First-principles data

formula, symmetry, system, theory, remark, substitution energy [eV]
Mg₃Ir₂CuIn₃ intermetallic, P-62m, "magnesium-site lithium, 1 in 9", DFT-LDA, doubtful: it includes the strain energy of another functional's geometry, 0.27
Ti2Ni2Ag, P4/mbm, "Ta substituting for Ti, 1 in 12", PET-OMAD-S (machine-learned potential), -, 0.57
LiBr, F-43m, "Te substituting for Br, 1 in 27", DFT-LDA, doubtful: it includes the strain energy of another functional's geometry, 3.83
Mg₃Au₄Sn intermetallic, Im-3m, "tin-site gallium, 1 in 4", r2SCAN meta-GGA, -, -0.56
In₆AsSb₅, P4mm, "indium-site cadmium (next to 2 In and 8 Sb), 1 in 12", HSE06 hybrid DFT, -, 0.20
MAX-phase Ti₂GaC, -, "titanium-site vanadium, 1 in 16", HSE06 hybrid DFT, doubtful: it includes the strain energy of another functional's geometry, 0.45
yttrium scandium gallium nitride Y₆ScGaN₈, R-3m, "nitrogen-site silicon (site 2 of 4), 1 in 24", DFT (PBEsol), -, 6.05
hexagonal tungsten silicide, -, "silicon-site rhodium, 1 in 18", SevenNet-l3i5+D3(BJ) (machine-learned potential), -, -0.05
Ta2MoMn, P4/mmm, "Nb substituting for Ta, 1 in 16", HSE06 hybrid DFT, -, 0.22
Hg₂Zn₅S₆Te, R3m, "sulfur-site bromine (site 2 of 6), 1 in 18", HSE06 hybrid DFT, doubtful: it includes the strain energy of another functional's geometry, 0.63
zirconium lead phosphide Zr₅Pb₃P, P6₃/mcm, "phosphorus-site sulfur, 1 in 4", HSE06 hybrid DFT, -, -0.37
Ca2Ni3AlSi4, P-4m2, "Sn substituting for Al, 1 in 4", DFT (PBEsol), -, 0.85
Ta₅NbAs₃P₃, P3m1, "phosphorus-site carbon (site 1 of 3), 1 in 9", HSE06 hybrid DFT, -, 2.48
copper zirconium phosphide CuZrP₂, P4/nmm, "copper-site manganese, 1 in 8", DFT (PBEsol), -, -0.14
niobium vanadium phosphide NbVP, P31m, "vanadium-site manganese, 1 in 9", DFT-LDA, doubtful: it includes the strain energy of another functional's geometry, 0.23
Ga₄NP₃, R3m, "phosphorus-site silicon (site 2 of 3), 1 in 12", SevenNet-l3i5+D3(BJ) (machine-learned potential), -, 1.44
Hf₅Sn₄ intermetallic, P6₃/mcm, "tin-site gallium (8-fold site), 1 in 16", r2SCAN+rVV10, -, -0.81
Au₄Hf₂ZrSn₄ intermetallic, Fmm2, "tin-site indium (site 1 of 2), 1 in 12", DFT (PBEsol), -, 0.61
Si4Ge3Sn, C2, "Pb substituting for Sn, 1 in 6", r2SCAN meta-GGA, -, 0.71
SnPtS₃Te, P3m1, "sulfur-site nitrogen (site 2 of 3), 1 in 12", revTPSS, doubtful: it includes the strain energy of another functional's geometry, 3.43
Cd₄SiSe₆, Cc, "silicon-site antimony, 1 in 4", HSE06 hybrid DFT, doubtful: it includes the strain energy of another functional's geometry, 2.25
palladium copper arsenide Pd₅CuAs, P4/mmm, "arsenic-site silicon, 1 in 4", SevenNet-l3i5 (machine-learned potential), -, -0.82
LaPdAuIn intermetallic, R3m, "gold-site lithium, 1 in 8", HSE06 hybrid DFT, -, 0.64
barium indium bismuth phosphide Ba₂In₂Bi₂P, C2/m, "bismuth-site antimony, 1 in 8", PET-OMat-S (machine-learned potential), -, -0.07